low-density a-InGaZnO4 (ρ = 5.24 g/cm³), O atom (bonded to 1 Ga and 2 Zn; 3.56 Å from the defect) at interstitial H (charge -1; as H on metal; nearest metals Zn at 1.6 Å, Zn at 1.8 Å, Zn at 3.3 Å, Ga at 3.4 Å and Ga at 3.7 Å)
functional: DFT-r2SCAN
remark: not checked against measurements; a learned potential made the glass; usually not the lowest form at this charge; without the cell's charged background, about 0.2 eV higher per unit of positive charge; with the core hole its sign may differ
initial-state O 1s binding-energy shift (relative to its element's mean in the defect-free film): -0.45 eV
initial-state O 1s binding-energy shift (relative to the same atom without the defect): 0.04 eV